[r²SCAN] Sc₂RuGa₃ (space group P6₃/mmc): Ru quadrupolar coupling constant C_Q (absolute value) = 4.50 MHz, highest-frequency Ru NQR line = 1.35 MHz, gallium electric field gradient (EFG) asymmetry parameter = 0.14
[r²SCAN] LaAu₂Sn₂ (space group I4/mmm): Au quadrupolar coupling constant C_Q (absolute value) = 235 MHz, highest-frequency Au NQR line = 117 MHz
[r2SCAN+rVV10] CsHgBr₂ (space group I4̄2m): Hg quadrupolar coupling constant C_Q (absolute value) = 323 MHz, highest-frequency Hg NQR line = 164 MHz
[r2SCAN+rVV10] Sr₂IrN (space group I4̄2d): Ir quadrupolar coupling constant C_Q (absolute value) = 1137 MHz, highest-frequency Ir NQR line = 569 MHz
[r²SCAN] Au₂HfIn (space group P4/mmm): Hf quadrupolar coupling constant C_Q (absolute value) = 797 MHz, highest-frequency Hf NQR line = 171 MHz
[r²SCAN] Sr₆MgAu (space group Amm2): Au quadrupolar coupling constant C_Q (absolute value) = 156 MHz, highest-frequency Au NQR line = 78.0 MHz
[r2SCAN+rVV10] Rb₃CaCe₃S₈ (space group R3̄m): Ca quadrupolar coupling constant C_Q (absolute value) = 1.29 MHz, highest-frequency Ca NQR line = 0.277 MHz
[r²SCAN] La₂Au₂Zn₁₅ (space group R3̄m): Au quadrupolar coupling constant C_Q (absolute value) = 31.4 MHz, highest-frequency Au NQR line = 15.7 MHz
[r²SCAN] BaIrSi (space group Cmce): Ir quadrupolar coupling constant C_Q (absolute value) = 582 MHz, highest-frequency Ir NQR line = 315 MHz, electric field gradient V_zz at Si = 7.00 ×10²¹ V/m²
[r²SCAN] W2RuIr (space group Pmma): Ir quadrupolar coupling constant C_Q (absolute value) = 32.9 MHz, highest-frequency Ir NQR line = 16.7 MHz
[r²SCAN] SrAu₂Zn₃ (space group P6/mmm): Au quadrupolar coupling constant C_Q (absolute value) = 168 MHz, highest-frequency Au NQR line = 84.0 MHz
[r2SCAN+rVV10] RbAuSe (space group Pmma): Au quadrupolar coupling constant C_Q (absolute value) = 577 MHz, highest-frequency Au NQR line = 297 MHz
[r²SCAN] Hf₂Ir₂Au (space group P4/mbm): Ir quadrupolar coupling constant C_Q (absolute value) = 179 MHz, highest-frequency Ir NQR line = 91.5 MHz, electric field gradient V_zz at Au = 27.1 ×10²¹ V/m², gold electric field gradient (EFG) asymmetry parameter = 0.00, Au quadrupolar coupling constant C_Q (absolute value) = 358 MHz, highest-frequency Au NQR line = 179 MHz
[r2SCAN+rVV10] Cu₂HgI₃Cl (space group Cm): Hg quadrupolar coupling constant C_Q (absolute value) = 193 MHz, highest-frequency Hg NQR line = 100 MHz
[r2SCAN+rVV10] Sr₆AuN (space group C2/m): N quadrupolar coupling constant C_Q (absolute value) = 0.125 MHz, highest-frequency N NQR line = 0.119 MHz
[r²SCAN] RbHg3F9 (space group P6/mmm): Hg quadrupolar coupling constant C_Q (absolute value) = 63.5 MHz, highest-frequency Hg NQR line = 34.8 MHz
[r²SCAN] Ca₂Ir₂Ge (space group C2/c): Ir quadrupolar coupling constant C_Q (absolute value) = 505 MHz, highest-frequency Ir NQR line = 266 MHz
[r2SCAN+rVV10] SrAu₂Te₂ (space group I4₁/amd): Au quadrupolar coupling constant C_Q (absolute value) = 549 MHz, highest-frequency Au NQR line = 276 MHz
[r²SCAN] CaAuGaAl (space group Cmc2₁): Au quadrupolar coupling constant C_Q (absolute value) = 91.6 MHz, highest-frequency Au NQR line = 51.5 MHz
[r²SCAN] BaOs(PO₄)₂ (space group C2/m): Os quadrupolar coupling constant C_Q (absolute value) = 825 MHz, highest-frequency Os NQR line = 422 MHz
[r²SCAN] Nb₂AuAl (space group I4/mmm): Au quadrupolar coupling constant C_Q (absolute value) = 306 MHz, highest-frequency Au NQR line = 153 MHz
[r²SCAN] ScAuIn (space group P6₃/mmc): Au quadrupolar coupling constant C_Q (absolute value) = 83.4 MHz, highest-frequency Au NQR line = 41.7 MHz
[r²SCAN] Mg₃Ir₃Ga₂B (space group P6̄2m): Ir quadrupolar coupling constant C_Q (absolute value) = 283 MHz, highest-frequency Ir NQR line = 143 MHz
[r²SCAN] LaCo2Zn9 (space group I41/amd): Co quadrupolar coupling constant C_Q (absolute value) = 58.7 MHz, highest-frequency Co NQR line = 12.3 MHz
[r2SCAN+rVV10] LaS (space group P6₃/mmc): S quadrupolar coupling constant C_Q (absolute value) = 1.83 MHz, highest-frequency S NQR line = 0.916 MHz
[r2SCAN+U] CoIrAsO₆ (space group P3̄1c): Ir quadrupolar coupling constant C_Q (absolute value) = 69.1 MHz, highest-frequency Ir NQR line = 34.6 MHz
[r²SCAN] Ca2Ru3Ir2B4 (space group Fmmm): Ir quadrupolar coupling constant C_Q (absolute value) = 456 MHz, highest-frequency Ir NQR line = 232 MHz
[r2SCAN+rVV10] BaHgI₄ (space group I4₁/amd): Hg quadrupolar coupling constant C_Q (absolute value) = 86.7 MHz, highest-frequency Hg NQR line = 43.4 MHz
[r²SCAN] CaAu (space group Cmcm): Au quadrupolar coupling constant C_Q (absolute value) = 187 MHz, highest-frequency Au NQR line = 97.9 MHz
[r²SCAN] Sc₃InS (space group Pnma): S quadrupolar coupling constant C_Q (absolute value) = 0.592 MHz, highest-frequency S NQR line = 0.309 MHz
[r²SCAN] PtAgAu (space group C2/m): Au quadrupolar coupling constant C_Q (absolute value) = 87.3 MHz, highest-frequency Au NQR line = 44.7 MHz
[r²SCAN] Mn₂Pd₃Au₂ (space group C2/m): Au quadrupolar coupling constant C_Q (absolute value) = 71.7 MHz, highest-frequency Au NQR line = 41.0 MHz